Computed values

## La₃Si₂ (space group No. 127)
LDA results
average DOS within approximately ±0.2 eV of the Fermi level: 1.142 states/eV per atom